According to DD-r2SCANH with spin-orbit coupling, Rb2CuAgC4 (I4/mmm) has a difference between the lowest direct and fundamental band gaps (E_dir − Eg) in DD-r2SCANH of 0.17 eV. According to DD-r2SCANH with spin-orbit coupling, BaAl4Te7 (Pmn21) has a difference between the lowest direct and fundamental band gaps (E_dir − Eg) in DD-r2SCANH of 0.00 eV. At the DD-r2SCANH level, Si₂CN₄ (Aea2) shows a difference between the lowest direct and fundamental band gaps (E_dir − Eg) in DD-r2SCANH of 0.06 eV. According to DD-r2SCANH with spin-orbit coupling, Pb₂Rb₂O₃ (P4₂/nnm) has a difference between the lowest direct and fundamental band gaps (E_dir − Eg) in DD-r2SCANH of 0.00 eV. According to DD-r2SCANH with spin-orbit coupling, BaNaSb (P6̄2m) has a difference between the lowest direct and fundamental band gaps (E_dir − Eg) in DD-r2SCANH of 0.00 eV. At the DD-r2SCANH level, pyrophyllite (AlSi₂O₆H) (P1̄) shows a difference between the lowest direct and fundamental band gaps (E_dir − Eg) in DD-r2SCANH of 0.14 eV. According to DD-r2SCANH, Na5B3O6(C2O4) (P-1) has a difference between the lowest direct and fundamental band gaps (E_dir − Eg) in DD-r2SCANH of 0.06 eV. At the DD-r2SCANH with spin-orbit coupling level, VRb₃O₄ (P2₁) shows a difference between the lowest direct and fundamental band gaps (E_dir − Eg) in DD-r2SCANH of 0.04 eV. According to DD-r2SCANH with spin-orbit coupling, Ba2LuBiO6 (Fm-3m) has a difference between the lowest direct and fundamental band gaps (E_dir − Eg) in DD-r2SCANH of 0.16 eV. At the DD-r2SCANH level, O3-CoLiO₂ shows a difference between the lowest direct and fundamental band gaps (E_dir − Eg) in DD-r2SCANH of 0.08 eV. At the DD-r2SCANH level, kononovite (NaMgSO₄F) shows a difference between the lowest direct and fundamental band gaps (E_dir − Eg) in DD-r2SCANH of 0.00 eV. According to DD-r2SCANH with spin-orbit coupling, BaBOF3 (P21) has a difference between the lowest direct and fundamental band gaps (E_dir − Eg) in DD-r2SCANH of 0.04 eV. At the DD-r2SCANH with spin-orbit coupling level, W₂LuNaO₈ (P3̄m1) shows a difference between the lowest direct and fundamental band gaps (E_dir − Eg) in DD-r2SCANH of 0.02 eV. At the DD-r2SCANH with spin-orbit coupling level, Zn₆K₂O₇ (P4₂/mnm) shows a difference between the lowest direct and fundamental band gaps (E_dir − Eg) in DD-r2SCANH of 0.00 eV. According to DD-r2SCANH with spin-orbit coupling, CsBaSb (P4/nmm) has a difference between the lowest direct and fundamental band gaps (E_dir − Eg) in DD-r2SCANH of 0.00 eV. According to DD-r2SCANH with spin-orbit coupling, KIO₃ (R3) has a difference between the lowest direct and fundamental band gaps (E_dir − Eg) in DD-r2SCANH of 0.00 eV. At the DD-r2SCANH with spin-orbit coupling level, Cs2ThO3 (C2/m) shows a difference between the lowest direct and fundamental band gaps (E_dir − Eg) in DD-r2SCANH of 0.00 eV. According to DD-r2SCANH with spin-orbit coupling, AgLi₃Te₄F₂₀ (I4̄) has a difference between the lowest direct and fundamental band gaps (E_dir − Eg) in DD-r2SCANH of 0.00 eV. At the DD-r2SCANH with spin-orbit coupling level, Lu₄B₂O₉ (P2₁/m) shows a difference between the lowest direct and fundamental band gaps (E_dir − Eg) in DD-r2SCANH of 0.13 eV. According to DD-r2SCANH with spin-orbit coupling, GaCuI₄ (I4̄) has a difference between the lowest direct and fundamental band gaps (E_dir − Eg) in DD-r2SCANH of 0.17 eV. According to DD-r2SCANH with spin-orbit coupling, LaAlCO (P4/nmm) has a difference between the lowest direct and fundamental band gaps (E_dir − Eg) in DD-r2SCANH of 0.27 eV. According to DD-r2SCANH with spin-orbit coupling, ZrCs₂F₆ (P3̄m1) has a difference between the lowest direct and fundamental band gaps (E_dir − Eg) in DD-r2SCANH of 0.00 eV. At the DD-r2SCANH with spin-orbit coupling level, Cs₂MgTe₂O₆ (C2) shows a difference between the lowest direct and fundamental band gaps (E_dir − Eg) in DD-r2SCANH of 0.08 eV. According to DD-r2SCANH with spin-orbit coupling, NbIBr₃ (P1̄) has a difference between the lowest direct and fundamental band gaps (E_dir − Eg) in DD-r2SCANH of 0.00 eV. According to DD-r2SCANH with spin-orbit coupling, PtLu₂BaO₅ (P4/mbm) has a difference between the lowest direct and fundamental band gaps (E_dir − Eg) in DD-r2SCANH of 0.08 eV. According to DD-r2SCANH, K2SiO3 (Cmcm) has a difference between the lowest direct and fundamental band gaps (E_dir − Eg) in DD-r2SCANH of 0.11 eV. At the DD-r2SCANH level, CaSO₄ (I4₁/a) shows a difference between the lowest direct and fundamental band gaps (E_dir − Eg) in DD-r2SCANH of 0.20 eV. According to DD-r2SCANH with spin-orbit coupling, V2MoO8 (P1) has a difference between the lowest direct and fundamental band gaps (E_dir − Eg) in DD-r2SCANH of 0.10 eV. According to DD-r2SCANH with spin-orbit coupling, PdNa₂H₄ (P4/mmm) has a difference between the lowest direct and fundamental band gaps (E_dir − Eg) in DD-r2SCANH of 0.51 eV. According to DD-r2SCANH with spin-orbit coupling, LuOCl (P4/nmm) has a difference between the lowest direct and fundamental band gaps (E_dir − Eg) in DD-r2SCANH of 0.00 eV. At the DD-r2SCANH with spin-orbit coupling level, Sr2LuSbO6 (R-3) shows a difference between the lowest direct and fundamental band gaps (E_dir − Eg) in DD-r2SCANH of 0.20 eV. At the DD-r2SCANH level, Be₄Si₂O₉H₂ (Imm2) shows a difference between the lowest direct and fundamental band gaps (E_dir − Eg) in DD-r2SCANH of 0.37 eV.